When Mg on Zr's site next to interstitial H in monoclinic ZrO2 (P21/c) (charge 0, spin 1/2, about C1 symmetry, nucleus: O with 1 H at 1.74 Å, 2 Zr at 2.07 to 2.12 Å and 1 Mg at 2.11 Å, 2.7 Å from the atom with the most spin) is calculated with DD-PBE0 on HSE06 geometries (remark: this charge is never the stable one), the isotropic ¹⁷O hyperfine coupling a is -7.67 MHz, the axial ¹⁷O hyperfine coupling b (A∥ = a + 2b) is -6.19 MHz, the quadrupole coupling eQVzz/h of ¹⁷O is 0.95 MHz and the net spin on the atom (in its Voronoi cell) is 0.035 electrons.